We ran GGA-PBE on Ba₃SrF₄I₄ (I4mm, #107) (remark: doubtful: the cell and its end members may not have kept one structure) and found that its E_mix (ref. BaFI and SrFI, both P4/nmm) is 8.815 meV/atom.